We ran transition-state theory on r²SCAN+rVV10 on the reaction Si-O + HF → Si-F + H-O of one molecule with one Si-O bond in Y₂Si₂O₇ (amorphous) (single site picked for low TS energy, d(Si–O) = 1.57 Å, attacked Si coordination 4 O, leaving O coordination 1 Si + 2 Y, angles to the bond at that O = 125°, 140°) (remark: not checked against measurements; a learned potential made the glass; other bonds change too; the search is unsure in glasses with a metal; the highest of 2 saddles; the attacked bond doesn't fully break; no tunnelling or back reaction) and found that its log10 of the rate in s⁻¹, normalized per bond, at the equilibrium gas loading for 1 bar and 400 °C is 5.4 and its log10 of the rate in s⁻¹, normalized per bond, at the equilibrium gas loading for 1 bar and 900 °C is 5.4.